First-principles data

We ran PBEsol on a (100)-oriented ordered AlP$_{0.4}$As$_{0.2}$Sb$_{0.4}$ surface [#44] (4.1 Å slab) and found that its calculated band gap is 1.80 eV. We ran r²SCAN on a (11-20)-oriented Ti$_{2}$MgC surface [#160] (7.7 Å slab) and found that its calculated band gap is 0.00 eV.